Simulation summary

bare monoclinic HfO2(-111), surface Hf atom (bonded to 5 O, and to Cl of the adsorbate; 0.9 Å below the adsorbate-free surface's top heavy atom; one of 2 alike) beside the adsorbed product of the step HfCl3* → HfCl2* + Cl* (earlier: HfCl4 dissociates at its bond to Cl), coverage 0.76 per nm² | HSE06 ΔSCF on r²SCAN+rVV10 geometries (remark: its lab check passed, but had no case like this; the product may have lower forms; less sure for a transition metal in a compound) | core-level Hf 4f7/2 binding-energy shift (relative to the substrate's own line): 0.13 eV